Calculated properties

When the reaction PH3(g) → PH2* + H* (dissociative adsorption) at two bonded surface atoms (bare Si and bare Si) on Si(110) with H termination away from the reaction site (surface cell area 1.25 nm²) is calculated with rev-vdW-DF2//r²SCAN+rVV10 (remark: r2SCAN+rVV10 missed its lab check on barriers), the ΔE‡ (from the adsorbed state) is 0.58 eV, the transition state energy with respect to the isolated reactants is -0.39 eV and the reverse barrier height E$_b$,rev is 1.82 eV.

When the reaction [C2H3O2]* + Hf(OiPr)4 → OiPr* + [C2H3O2]Hf(OiPr)3 (Hf(OiPr)4 = tetraisopropoxohafnium) at a full inhibitor layer of acetic acid (bound by AcOH + NH2* → C2H3O2* + NH3; 4.3 per nm²), less one molecule per cell, on a-Si$_3$N$_4$ with an areal density of 4.3 per nm² for NH$_2$ and 4.3 per nm² for NH (1.16 nm² surface unit cell) is calculated with r²SCAN+rVV10 (remark: not checked against measurements; crowded by its periodic images; from a constrained structure, not a true saddle; its edge-sharing tetrahedra may be unusually reactive; one patch of a glass that a learned potential made; the slab has a lower form), the barrier height measured from the adsorbed state is 2.00 eV.

When the reaction APTES → C9H22NO3Si* + H* (by N-H scission, opening one of the surface's Si-O bonds; APTES = (3-aminopropyl)triethoxysilane) on amorphous SiO$_2$ with 4.1×10¹⁴ OH/cm² (1.45 nm² surface unit cell) is calculated with r²SCAN+rVV10 (remark: this method missed its lab check on barriers; a lower path may exist; one patch of a glass that a learned potential made; the slab has a lower form), the barrier height measured from the adsorbed state is 1.19 eV and the TS energy relative to separated reactants is -0.57 eV.

When the reaction Ge-H* + aniline → Ge-NHPh* + H2 on Si$_{0.5}$Ge$_{0.5}$(100)-(2×1):H (1 H per dimer atom) (1.22 nm² surface unit cell) is calculated with ωB97M-V//r²SCAN+rVV10 (remark: r2SCAN+rVV10 missed its lab check on barriers; from a constrained structure, not a true saddle; one random arrangement of the alloy), the barrier height measured from the adsorbed state is 2.36 eV and the TS energy relative to separated reactants is 1.88 eV.